Calculated properties

[SCAN+rVV10] intermetallic RuRh2Pt6 (space group C2/m, #12), neutral Ru-on-Rh antisite (Ru_{Rh}), 36-atom supercell: density of states within about 0.4 eV of the Fermi energy = 1.358 states/eV per atom
[DFT-PBEsol] La3Pt3P2 (lanthanum platinum phosphide), (001)-oriented film, thickness: approx. 8 Å, indexing: ordered cell, substitution: Ag for outermost Pt: calculated bandgap = 0.00 eV